- tetragonal YGdH₂O₂ (space group #129): DFT-r2SCAN formation energy -2.4 eV/atom